At the r2SCAN+SOC level, trigonal Al2C4Ti3W3 [P3m1, #156] shows a density of states within about 0.4 eV of the Fermi level of 0.445 states/eV per atom.

According to hybrid DFT (HSE06), a Pd atom occupying a Nb lattice site in 211 MAX phase AlCNb2 (on 1 of 16 sublattice sites) has a density of states within about 0.4 eV of the Fermi level of 0.300 states/eV per atom.

According to hybrid DFT (HSE06), the (101) surface of CoCu8 [I4/mmm] (9.7 Å film) has a work function of 4.30 eV.

According to hybrid DFT (HSE06), Sb substituting for Bi in MgBi2O6 [P42/mnm] (6.25% Sb) has a theoretical widest gap near the Fermi level of 1.284 eV and a theoretical gap between filled and empty levels of 1.284 eV. As measured, undoped MgBi2O6 (P42/mnm) has an optical gap of 1.61 eV (diffuse reflectance).

According to optB86b-vdW, a Sb atom occupying a S lattice site (site 1 of 3) in orpiment (arsenic trisulfide) [P2_1/c, #14] (on 1 of 24 sublattice sites) (remark: doubtful: it includes the strain energy of another functional's geometry) has a substitution energy of 1.43 eV.

At the HISS level, orthorhombic CHf2N2Nb2 [Imm2, #44] shows a density of states within about 0.4 eV of the Fermi level of 0.291 states/eV per atom.

According to DFT (r2SCAN), the (001) face of orthorhombic In4IrLa [Pmma, #51] (slab thickness = 7.4 Å) has a density of states within about 0.2 eV of the Fermi level of 0.636 states/eV per atom.

At the SevenNet-l3i5 (machine-learned potential) level, LiSr2RuO6 [I4/m] shows a bulk modulus of 99 GPa.

At the HISS level, rhombohedral Mo6Ta [R-3, #148] shows a density of states within about 0.4 eV of the Fermi level of 0.375 states/eV per atom.

According to r2SCAN+D3(BJ), monoclinic Mo3S7SeTi [Pm, #6] has a lattice constant a of 5.606 Å, a lattice constant b of 3.214 Å and a lattice constant c of 12.25 Å.

According to DFT (r2SCAN), V3W4C2N5 [P3m1] has a lattice constant a of 2.841 Å and a lattice constant c of 19.25 Å.

According to DFT (PBEsol), Pd substituting for Rh (next to 6 Sc and 2 Zr) in Sc5ZrRh6 [C2/m] (1 in 18) has a density of states within about 0.4 eV of the Fermi level of 0.554 states/eV per atom.

At the DFT (PBEsol) level, orthorhombic BeGe2MgN4 [Ama2, #40] shows a mean electron effective mass of 0.24 electron masses.

According to DFT (LDA), hexagonal alumina [P6_3/mmc, #194] has a theoretical smallest direct gap of 4.389 eV. As measured, Al2O3 (α, R-3c) has a band gap of 8.7 eV (single crystal).

At the TM level, rhombohedral AsF6In [R-3, #148] shows a theoretical band gap of 3.57 eV.

According to DFT (PBEsol), the neutral In vacancy in triclinic Ca9In4N [P-1, #2] (supercell size: 28 atoms) has a density of states within about 0.4 eV of the Fermi level of 0.708 states/eV per atom.

According to DFT (PBEsol), the (010) face of orthorhombic AlIn2Sb3 [Pmmn, #59] (slab thickness = 11.7 Å) has a work function of 4.19 eV.

According to BEEF-vdW, a P atom occupying an O lattice site in cubic BaO12W4 [Im-3m, #229] (on 1 of 24 sublattice sites) has a density of states within about 0.4 eV of the Fermi level of 0.191 states/eV per atom.

At the DFT (PBEsol) level, triclinic Cd4FeOSeTe3 [P1, #1] shows a net magnetic moment of 0.40 μB per atom.

According to DD-r2SCANH, a Pd atom occupying a Si lattice site in wurtzite-derived zinc silicon nitride (on 1 of 8 sublattice sites) (remark: doubtful) has a theoretical widest gap near the Fermi level of 1.979 eV.

At the PBEsol+SOC level, orthorhombic NiPt3 [Pmmm, #47] shows a net magnetic moment of 0.23 μB per atom.

At the MACE-MPA-0 (machine-learned potential) level, the neutral O vacancy (next to 2 Mg and 4 Zn) in monoclinic MgO4Zn3 [P2_1/m, #11] (32-atom supercell, elemental reference states) shows a formation energy of 5.24 eV.

At the rev-vdW-DF2 level, Pb2Sn6Se5S3 [Cm] shows a volume of 26.6 Å³ per atom.

According to DFT (r2SCAN), the (100) face of orthorhombic bismuth phosphate [Cmcm, #63] (slab thickness = 7.0 Å) has a theoretical smallest direct gap of 4.675 eV.